Simulation summary

compound; space group; case; functional; remark; result
ScBr2I; P63/mmc; in the unit cell of TlBr2I; PBEsol; doubtful: the gap is so narrow that the bands may be crossed or inverted; calculated smallest direct gap 0.067 eV
AcAg2BS4; I222; -1.2% strain applied along the [100] axis; r²SCAN; -; lowest optical phonon at the zone centre (negative if imaginary) 18.47 cm⁻¹
Rb2PtH4; I4/mmm; in the unit cell of K2PtH4; PBEsol; -; calculated smallest direct gap 2.833 eV
Mn3Pb; Fm-3m; -; PBEsol+DMFT; not the ground state; "largest lasting moment of a d shell in the paramagnet 3.832 μB; largest instantaneous moment of a d shell 3.925 μB"